Calculated properties

* inverse spinel ferrosoferric oxide: OFR2 electronic density of states near the Fermi level (within about 0.4 eV) 0.718 states/eV per atom, spin polarization near E$_F$ -52.42 %, largest on-site spin moment 3.949 Bohr magnetons [lab value: ordered moment = 3.7 μB (powder, for Fe, 298 K, B (octahedral) site, room temperature uncertain)]
* InGaAlSb$_3$ (Amm2), Ge at the Al position, 1 out of 4: HSE12 electronic density of states near the Fermi level (within about 0.4 eV) 0.255 states/eV per atom
* Sc3GeTe2 (C2/c): GGA-PBEsol electronic density of states near the Fermi level (within about 0.4 eV) 0.399 states/eV per atom, shear modulus (VRH average) 44.46 GPa, polycrystalline Young's modulus (Hill) 110.8 GPa, Poisson's ratio from the Hill-averaged bulk and shear moduli 0.246, polycrystalline longitudinal sound velocity 4.877 km s⁻¹, polycrystalline transverse sound velocity 2.830 km s⁻¹
* ScHf2Pt2 (P4/mbm), Mg substituting for Sc, 1 in 6: r²SCAN electronic density of states near the Fermi level (within about 0.4 eV) 0.797 states/eV per atom
* V6AuSi (Pm-3): GGA-PBEsol electronic density of states near the Fermi level (within about 0.4 eV) 1.303 states/eV per atom, spin polarization near E$_F$ -1.34 %, largest on-site spin moment 0.148 Bohr magnetons
* TiV$_5$Sn$_2$ (P$\bar{4}$m2), neutral Sn vacancy, 32 atoms/cell: r²SCAN electronic density of states near the Fermi level (within about 0.4 eV) 1.077 states/eV per atom
* LaAu2Zn2 (I4/mmm): r²SCAN electronic density of states near the Fermi level (within about 0.4 eV) 0.528 states/eV per atom
* Hf$_8$C$_4$N$_3$ (C2/m): BEEF-vdW electronic density of states near the Fermi level (within about 0.4 eV) 0.245 states/eV per atom